DFT results

Task: estimate the r2SCAN+rVV10 result for CaAl2O(BO3)2 (R32).
Answer: theoretical density 2.42 g cm⁻³, decomposition energy (negative if stable) 59 meV atom⁻¹ and cohesive energy 6.60 eV/atom

Task: estimate the DFT (PBEsol) result for TiAuAl2 (P4/mmm).
Answer: volume per atom 15.5 Å³ per atom

Task: estimate the DFT code (LDA) result for the TiN gate on 1.8 nm of HfO2 over 0.78 nm of interfacial SiO2 (1 Y in the atomic plane of the cap).
Answer: transistor threshold voltage V_TH -0.270 V, sheet carrier concentration in the channel 14.8 10¹²/cm², effective work function 3.94 eV and work of separation W_sep 5.35 J/m²

Q: What does VASP and PySCF (embedded CASSCF) give for Cr³⁺:Cs2KAlF6 (p = 8 GPa)?
A: The ²E level is 2.442 eV, the energy difference between the ⁴T_2 absorption and emission maxima is 0.283 eV and the emission energy is 1.761 eV.

Task: estimate the HSE (33% exact exchange) defect energies in mass action result for 10^17.75 cm⁻³ Sb-doped ZnTe from growth at 1000 °C and anion share 0.2 (remark: in holes, at the solubility limit).
Answer: log10 of the doping limit in cm⁻³ 18.08

Q: What does VASP (PBE-D3) give for CAN-SiO2 (338 K, 8 bar) (pure CF4 gas)?
A: The diffusion barrier height is 0.0953 RT and the log10 K_H (K_H in mmol/g/bar) is 0.425.

Task: estimate the r2SCAN meta-GGA result for LiInO2 (R-3m).
Answer: formation enthalpy -1.93 eV/atom

Q: What does our DFT code (PBEsol) give for GaAs: GaAs with 2 N and 1 H added, and 2 As and 1 Ga removed, in charge state −2, structure 000ce6?
A: The energy relative to the starting structure is 0.95 eV.

Task: estimate the DFT (PBE) result for Sr2IrAu (Fm-3m).
Answer: theoretical density 9.14 g cm⁻³, decomposition energy (negative if stable) 208 meV atom⁻¹, cohesive energy 3.71 eV/atom and DOS at E_F 0.11 per eV per atom

Task: estimate the r2SCAN meta-GGA result for La3PbB (Pm-3m).
Answer: net magnetic moment μ 0.00 μ_B/atom

Task: estimate the r2SCAN meta-GGA result for PaB2P2N7 (Pmn21).
Answer: theoretical density 6.24 g cm⁻³ and cohesive energy 5.89 eV/atom

Task: estimate the DFT code (PBEsol) result for Si: silicon with 2 Sb added and 1 Si removed, in charge state +1, structure 4a9604.
Answer: energy relative to the starting structure -0.28 eV

Q: What does our DFT code (r2SCAN) give for ZnTe doped to 10^19.86 atoms/cm³ with arsenic and to 10^18.7 atoms/cm³ with indium (grown at 1000 °C, anion share 0.34)?
A: The log10 of the free hole concentration p in cm⁻³ is 19.83, the log10(compensating charge concentration [cm^-3]) is 17.89, the log10 of the solubility limit in cm⁻³ is 20.39 and the supersaturation (μ − μ_sat) is -0.317 eV.

Q: What does r2SCAN meta-GGA give for the (100) surface of YbPtZn (Pnma)?
A: The work function is 2.71 eV.

Task: estimate the HSE06 hybrid DFT result for K2Mg2Te3 (I-4m2).
Answer: calculated lowest direct bandgap 2.56 eV

Task: estimate the VASP (PBEsol) result for P-doped SiC (8×10¹⁶ cm⁻³) under +0.6% strain (remark: the next with an even envelope).
Answer: level spacing ΔE (ground to next level) 32.2 meV